{"compound": "Na₂CO₃", "space_group": "No. 194", "system": "biaxial ε∥ = -0.5%, (0001) plane", "method": "PET-OMat-S (machine-learned potential)", "elastic strain energy [meV/atom]": 0.248, "average in-plane normal stress (+ tensile, − compressive) [GPa]": -0.629}